LaSSe in P2_1/c by DFT (r2SCAN) => Debye mean of the sound speeds 2.96 km/s, highest sound speed in any direction 5.09 km/s, lowest sound speed in any direction 2.45 km/s, acoustic impedance of a polycrystal 26.4 MRayl, least lattice thermal conductivity at 300 K by Cahill's model 0.62 W/(m K)
BBeGaO4 in R3 by DFT (r2SCAN) => Debye mean of the sound speeds 5.37 km/s, highest sound speed in any direction 10.14 km/s, lowest sound speed in any direction 4.51 km/s, acoustic impedance of a polycrystal 36.8 MRayl, least lattice thermal conductivity at 300 K by Cahill's model 1.64 W/(m K)
NbO20P4V3 in I4 by r2SCAN+U => Debye mean of the sound speeds 3.62 km/s, highest sound speed in any direction 7.42 km/s, lowest sound speed in any direction 2.60 km/s, acoustic impedance of a polycrystal 19.3 MRayl, least lattice thermal conductivity at 300 K by Cahill's model 1.17 W/(m K)
PbTeO3 (lead tellurite) in P4_1 by DFT (r2SCAN) => Debye mean of the sound speeds 1.85 km/s, highest sound speed in any direction 3.31 km/s, lowest sound speed in any direction 1.02 km/s, acoustic impedance of a polycrystal 21.7 MRayl, least lattice thermal conductivity at 300 K by Cahill's model 0.51 W/(m K)
Ba2Si3O6(TeO3)2 in P213 by DFT (r2SCAN) => Debye mean of the sound speeds 3.45 km/s, highest sound speed in any direction 5.48 km/s, lowest sound speed in any direction 2.97 km/s, acoustic impedance of a polycrystal 26.2 MRayl, least lattice thermal conductivity at 300 K by Cahill's model 0.96 W/(m K)
Mg3Mn2Mo7N14OZn3 in P3m1 by DFT (r2SCAN) => Debye mean of the sound speeds 4.88 km/s, highest sound speed in any direction 8.56 km/s, lowest sound speed in any direction 3.62 km/s, acoustic impedance of a polycrystal 56.6 MRayl, least lattice thermal conductivity at 300 K by Cahill's model 1.51 W/(m K)
Al5CoO18Te3 in C2/m by DFT (r2SCAN) => Debye mean of the sound speeds 5.60 km/s, highest sound speed in any direction 9.68 km/s, lowest sound speed in any direction 3.58 km/s, acoustic impedance of a polycrystal 48.4 MRayl, least lattice thermal conductivity at 300 K by Cahill's model 1.61 W/(m K)
Al2Ge2O7 in P2/m by DFT (r2SCAN) => Debye mean of the sound speeds 5.45 km/s, highest sound speed in any direction 10.06 km/s, lowest sound speed in any direction 3.92 km/s, acoustic impedance of a polycrystal 42.7 MRayl, least lattice thermal conductivity at 300 K by Cahill's model 1.59 W/(m K)
WO2 (tungsten dioxide) in Fm-3m by r2SCAN+U => Debye mean of the sound speeds 4.43 km/s, highest sound speed in any direction 7.34 km/s, lowest sound speed in any direction 3.67 km/s, acoustic impedance of a polycrystal 81.1 MRayl, least lattice thermal conductivity at 300 K by Cahill's model 1.40 W/(m K)
Rb4Cu2HgO4 in C2/m by r2SCAN+U => Debye mean of the sound speeds 1.67 km/s, highest sound speed in any direction 3.50 km/s, lowest sound speed in any direction 1.20 km/s, acoustic impedance of a polycrystal 14.4 MRayl, least lattice thermal conductivity at 300 K by Cahill's model 0.40 W/(m K)
Cs2CuNbTe4 in Pca2_1 by DFT (r2SCAN) => Debye mean of the sound speeds 1.29 km/s, highest sound speed in any direction 2.26 km/s, lowest sound speed in any direction 0.95 km/s, acoustic impedance of a polycrystal 10.0 MRayl, least lattice thermal conductivity at 300 K by Cahill's model 0.21 W/(m K)
B4WY in Pbam by DFT (r2SCAN) => Debye mean of the sound speeds 5.48 km/s, highest sound speed in any direction 7.93 km/s, lowest sound speed in any direction 4.69 km/s, acoustic impedance of a polycrystal 64.4 MRayl, least lattice thermal conductivity at 300 K by Cahill's model 1.52 W/(m K)